Calculated properties

r²SCAN run on LaNiCuIn5 (Imm2) finished: modulus of the nickel nuclear quadrupole coupling e²Qq/h = 1.39 MHz, highest nuclear quadrupole resonance frequency of nickel = 0.709 MHz, copper electric field gradient (Vzz) = 1.27 ×10²¹ V/m², (Vxx − Vyy)/Vzz at the Cu site = 0.07, modulus of the copper nuclear quadrupole coupling e²Qq/h = 6.75 MHz, highest nuclear quadrupole resonance frequency of copper = 3.38 MHz
r²SCAN run on Ba-Ca-Cu compound Ba2CaCu2 (P4/mbm) finished: modulus of the calcium nuclear quadrupole coupling e²Qq/h = 0.278 MHz, highest nuclear quadrupole resonance frequency of calcium = 0.060 MHz, copper electric field gradient (Vzz) = 2.84 ×10²¹ V/m², (Vxx − Vyy)/Vzz at the Cu site = 0.66, modulus of the copper nuclear quadrupole coupling e²Qq/h = 15.1 MHz, highest nuclear quadrupole resonance frequency of copper = 8.09 MHz
r2SCAN+rVV10 run on C19H31ClN2O (P1) finished: modulus of the chlorine nuclear quadrupole coupling e²Qq/h = 4.46 MHz, highest nuclear quadrupole resonance frequency of chlorine = 2.56 MHz
r²SCAN run on Sr2CaRhO6 (strontium calcium rhodium oxide) (P21/c) finished: modulus of the calcium nuclear quadrupole coupling e²Qq/h = 0.358 MHz, highest nuclear quadrupole resonance frequency of calcium = 0.073 MHz, rhodium electric field gradient (Vzz) = 0.82 ×10²¹ V/m², (Vxx − Vyy)/Vzz at the Rh site = 0.86
r²SCAN run on Sr2Pt3CuGa4 (P-4m2) finished: modulus of the copper nuclear quadrupole coupling e²Qq/h = 20.7 MHz, highest nuclear quadrupole resonance frequency of copper = 10.4 MHz
r²SCAN run on Hf-Zr-Cu compound Hf2ZrCu6 (P6/mmm) finished: modulus of the zirconium nuclear quadrupole coupling e²Qq/h = 29.6 MHz, highest nuclear quadrupole resonance frequency of zirconium = 8.87 MHz, copper electric field gradient (Vzz) = 6.29 ×10²¹ V/m², (Vxx − Vyy)/Vzz at the Cu site = 0.03, modulus of the copper nuclear quadrupole coupling e²Qq/h = 33.4 MHz, highest nuclear quadrupole resonance frequency of copper = 16.7 MHz
r²SCAN run on CsSbPoO6 (Imma) finished: modulus of the antimony nuclear quadrupole coupling e²Qq/h = 83.4 MHz, highest nuclear quadrupole resonance frequency of antimony = 24.9 MHz, polonium electric field gradient (Vzz) = -13.6 ×10²¹ V/m², (Vxx − Vyy)/Vzz at the Po site = 0.93
r²SCAN run on CrMnRu4 (Amm2) finished: modulus of the manganese nuclear quadrupole coupling e²Qq/h = 16.0 MHz, highest nuclear quadrupole resonance frequency of manganese = 4.68 MHz